CoAl intermetallic [P213], (001) face, 4.5 Å thin film
functional: PBEsol
average nearest-neighbor distance: 2.332 Å
distance between the top and bottom atomic planes of the slab: 3.137 Å
shortest nearest-neighbor distance: 2.332 Å

ruthenium iron phosphide RuFeP4 [P2/m], (110) face, 7.3 Å thin film
functional: r2SCAN
average nearest-neighbor distance: 2.207 Å
distance between the top and bottom atomic planes of the slab: 5.561 Å
shortest nearest-neighbor distance: 2.140 Å

ClCsF [I4/mmm], (110) face, 12.0 Å thin film
functional: HSE06
average nearest-neighbor distance: 2.473 Å
distance between the top and bottom atomic planes of the slab: 9.227 Å
shortest nearest-neighbor distance: 2.048 Å

yttrium iron arsenide YFe4As2 [P42/mnm], (100) face, 3.6 Å thin film
functional: PBEsol
average nearest-neighbor distance: 2.337 Å
distance between the top and bottom atomic planes of the slab: 2.965 Å
shortest nearest-neighbor distance: 2.193 Å

PdTe, (11-20) film, about 10 Å thick, with Ni for the outermost Pd
functional: PBEsol
average nearest-neighbor distance: 2.586 Å
vertical distance between the top and bottom atoms: 8.091 Å
minimum distance d_min from a substitution site to any atom in the rest of the slab: 2.469 Å

Ta2Al3 intermetallic [Fdd2], (100) face, 9.1 Å thin film
functional: r2SCAN
average nearest-neighbor distance: 2.656 Å
distance between the top and bottom atomic planes of the slab: 8.411 Å
shortest nearest-neighbor distance: 2.530 Å

Ti3TaNb intermetallic, (110)-oriented slab, ~10 Å thick, indexed on the ordered crystal's axes, outermost Nb replaced by Sc
functional: PBEsol
average nearest-neighbor distance: 2.691 Å
vertical distance between the top and bottom atoms: 9.072 Å
minimum distance d_min from a substitution site to any atom in the rest of the slab: 2.867 Å

TaNbCo intermetallic [Fmmm], (110) face, 4.3 Å thin film
functional: r2SCAN
average nearest-neighbor distance: 2.412 Å
distance between the top and bottom atomic planes of the slab: 2.956 Å
shortest nearest-neighbor distance: 2.362 Å